Simulation summary

IrPTe in P21/c by mBEEF -> E_f -0.55 eV atom⁻¹
Ge2IrPdRu4 in P-4m2 by SevenNet-l3i5 (machine-learned potential) -> E_f 0.02 eV atom⁻¹
H6Na2NiPd in P-3m1 by RPA@r²SCAN -> E_f -0.10 eV atom⁻¹
CN3Ti2Zr2 in R-3m by rev-vdW-DF2 -> E_f -1.71 eV atom⁻¹
ZrP2O6Cl2 in P-3m1 by SevenNet-0+D3(BJ) (machine-learned potential) -> E_f -2.34 eV atom⁻¹
CuNiRhRu in Cmm2 by BLYP (remark: doubtful: it includes the strain energy of another functional's geometry) -> E_f 0.31 eV atom⁻¹
Fe2Rh3Pt2Ni in Pmm2 by DFT (PBEsol) -> E_f -0.03 eV atom⁻¹
C4H9NO4Te in Pc by r²SCAN+D3(BJ) -> E_f -0.59 eV atom⁻¹
Ge5Mg3P6Sn in Cm by HSE06 hybrid DFT (remark: doubtful: it includes the strain energy of another functional's geometry) -> E_f -0.16 eV atom⁻¹
Nb4AlSn in I422 by MACE-MPA-0 (machine-learned potential) -> E_f -0.06 eV atom⁻¹
La3Ru2Pb3 in C2/m by r2SCAN meta-GGA -> E_f -0.55 eV atom⁻¹
Hf3Ir6ScY2 in Immm by r²SCAN+SOC -> E_f -0.92 eV atom⁻¹
CuIn5 in P4/mmm by BEEF-vdW -> E_f 0.04 eV atom⁻¹
HfZrTi2Se2Te6 in Pm by rev-vdW-DF2 -> E_f -0.89 eV atom⁻¹
In2Sb2Se3Te3 in R3m by r²SCAN+D3(BJ) -> E_f -0.38 eV atom⁻¹
La4Se3Si3Y2 in C2/m by optB88-vdW (remark: doubtful: it includes the strain energy of another functional's geometry) -> E_f -1.38 eV atom⁻¹
LaLiO6Ti2 in R3 by RPA@r²SCAN -> E_f -3.22 eV atom⁻¹
Zr2Ti2Ge3 in C2/m by DFT-LDA (remark: doubtful: it includes the strain energy of another functional's geometry) -> E_f -0.39 eV atom⁻¹
ScSe4 in P4/mcc by HSE06 hybrid DFT (remark: doubtful: it includes the strain energy of another functional's geometry) -> E_f -0.82 eV atom⁻¹
Cr6IrRh in Pm-3 by DFT (PBEsol) -> E_f 0.00 eV atom⁻¹
CaN2Ti in I41/amd by r2SCAN meta-GGA -> E_f -1.43 eV atom⁻¹
C3La2Mo2 in C2/m by GAM -> E_f 0.33 eV atom⁻¹
PS3Tl in Immm by DFT (PBEsol) -> E_f -0.33 eV atom⁻¹
S2Se4Sn3Te2Ti in P3m1 by PET-OMat-S (machine-learned potential) (remark: doubtful: it includes the strain energy of another functional's geometry) -> E_f -0.22 eV atom⁻¹